Computed values

formula  case  functional  remark  transition-state energy referenced to the vapor-phase reactant [eV]
the reaction MoOCl4* → MoCl4* + O* on Mo(321) precovered with 5.4 Si per nm²  1.11 nm² cell  optB88-vdW//rev-vdW-DF2  the same calculation in rev-vdW-DF2 missed its lab check on clean surfaces' barriers; the barrier may be too high, as the path starts above the reactants' lowest state; further bonds break past the saddle  -3.82
elementary step Rh(hfac)(CO)₂* → Rh(hfac)(CO)* + CO* on Si-precovered Rh(111) (10.2 Si/nm²)  1.57 nm² cell, hfac: hexafluoroacetylacetonate  RPBE//rev-vdW-DF2  the barrier may be too high, as the path starts above the reactants' lowest state  -0.32
the reaction CH3OH* → CH3O* + H* on Ir(211) precovered with 1.8 CH2CHCH2 per nm²  1.09 nm² cell  r2SCAN+rVV10//rev-vdW-DF2  the same calculation in rev-vdW-DF2 missed its lab check on clean surfaces' barriers; any barrier to entering the layer is left out  -0.40
the reaction CH3OH* → CH3O* + H* on Ru(0001) precovered with 1.3 hfac per nm²  1.59 nm² cell, hfac: hexafluoroacetylacetonate  RPBE//rev-vdW-DF2  the barrier may be too high, as the path starts above the reactants' lowest state; any barrier to entering the layer is left out  0.72